Computed values

HSE06 hybrid DFT predicts that NiAlGe (F-43m) (under uniaxial strain of +2.4% in the [110] direction) (remark: without LO-TO splitting) has a maximum zone-center phonon frequency (no LO-TO splitting) of 295 cm-1.
DFT (PBEsol) predicts that gamma′-TiCo3 (biaxial ε∥ = +2.4%, (110) plane) (remark: without LO-TO splitting) has a maximum zone-center phonon frequency (no LO-TO splitting) of 286 cm-1.
r2SCAN meta-GGA predicts that orthorhombic RuB2 (biaxial ε∥ = +1%, (100) plane) (remark: without LO-TO splitting) has a maximum zone-center phonon frequency (no LO-TO splitting) of 823 cm-1.
r2SCAN meta-GGA gives W2GaC (R3m) (biaxial ε∥ = -1.2%, (0001) plane) (remark: without LO-TO splitting) a maximum zone-center phonon frequency (no LO-TO splitting) of 699 cm-1.
DFT (PBEsol) gives RbAgSb2S4 (C2) (remark: without LO-TO splitting) a maximum zone-center phonon frequency (no LO-TO splitting) of 341 cm-1.
DFT (PBEsol) gives Cd4SeTe3 (Pm) (remark: without LO-TO splitting) a maximum zone-center phonon frequency (no LO-TO splitting) of 175 cm-1.
HSE06 hybrid DFT predicts that LaAl2Si2 (P-3m1) (biaxial ε∥ = +1%, (0001) plane) (remark: without LO-TO splitting) has a maximum zone-center phonon frequency (no LO-TO splitting) of 367 cm-1.
SevenNet-l3i5 (machine-learned potential) gives Nb5Mo3 (P4/mmm) (+2% biaxial strain parallel to (100), zero out-of-plane strain) (remark: without LO-TO splitting) a maximum zone-center phonon frequency (no LO-TO splitting) of 181 cm-1.